Computed values

formula, space group, theory, estimated Eu(II) PL linewidth at T = 300 K [meV]
SrBeF₄, No. 14, an estimate of Eu²⁺'s light (r2SCAN+U ΔSCF and a learned potential's force constants), 269